Calculated properties

FeNi2Ge2As [Pnma] was studied in DFT (PBEsol), where its ρ equals 8.34 g/cc, its energy relative to the most stable decomposition products equals 28 meV/atom and its density of states at the Fermi level equals 0.34 per eV per atom.

Within r2SCAN+rVV10, Pb3ZrO5 [P2_1/c] is found to have a ρ of 8.55 g/cc, an energy relative to the most stable decomposition products of 38 meV/atom and a cohesive energy of the solid of 5.36 eV per atom.

NiInGe [R-3m] was studied in DFT (r2SCAN), where its ρ equals 7.90 g/cc, its cohesive energy of the solid equals 3.80 eV per atom and its density of states at the Fermi level equals 0.338 per eV per atom.

Mn6UO12 [P-1] was studied in DFT (r2SCAN), where its ρ equals 5.84 g/cc, its energy relative to the most stable decomposition products equals 71 meV/atom and its cohesive energy of the solid equals 5.37 eV per atom.